Task: estimate the r2SCAN result for Ac2O2Te [I4/mmm].
Answer: density 8.24 g/cm³, energy above competing phases -241 meV/atom and cohesive energy 6.28 eV/atom

Q: What does PBE give for CsAu4Sn5 [P-6m2]?
A: The density is 8.86 g/cm³, the energy above competing phases is 30 meV/atom, the cohesive energy is 3.08 eV/atom and the states at Fermi level is 0.37 per eV per atom.

Task: estimate the r2SCAN+rVV10 result for TlBiO2(NO3)2 [Pba2].
Answer: density 6.65 g/cm³, energy above competing phases 32 meV/atom and cohesive energy 3.75 eV/atom

Q: What does r2SCAN+rVV10 give for PbI2 (plumbous iodide) [R3m]?
A: The density is 6.06 g/cm³ and the cohesive energy is 2.69 eV/atom.
When PbI2 (C6 type, P-3m1) is measured, the density is 6.06 g/cm³. When PbI2 (P-3m1) is measured, the cohesive energy is 2.02 eV per atom (heats of formation).

Q: What does r2SCAN+rVV10 give for NiInAsO6 [P42nm]?
A: The density is 6.31 g/cm³, the energy above competing phases is 204 meV/atom and the cohesive energy is 4.33 eV/atom.

Task: estimate the r2SCAN+rVV10 result for 2H delafossite silver indium oxide.
Answer: density 7.25 g/cm³ and cohesive energy 4.15 eV/atom

Q: What does r2SCAN give for NiCuSb2 [P-3m1]?
A: The density is 8.31 g/cm³, the energy above competing phases is 14 meV/atom, the cohesive energy is 3.54 eV/atom and the states at Fermi level is 0.35 per eV per atom.

Q: What does r2SCAN give for CsZrF5 [C2/c]?
A: The density is 3.86 g/cm³ and the cohesive energy is 5.36 eV/atom.

Q: What does r2SCAN give for PrNiGe [P4/nmm]?
A: The density is 7.43 g/cm³, the energy above competing phases is 43 meV/atom and the states at Fermi level is 0.81 per eV per atom.

Task: estimate the PBE result for HfFeSb [F-43m].
Answer: density 10.26 g/cm³, energy above competing phases 10 meV/atom, cohesive energy 5.04 eV/atom and states at Fermi level 0.82 per eV per atom

Task: estimate the r2SCAN result for ordered Ba0.2Sr0.8O [C2/m].
Answer: density 5.24 g/cm³ and cohesive energy 5.26 eV/atom

Q: What does r2SCAN give for Li2Pt [P6/mmm]?
A: The density is 8.68 g/cm³, the energy above competing phases is -53 meV/atom, the cohesive energy is 3.50 eV/atom and the states at Fermi level is 0.22 per eV per atom.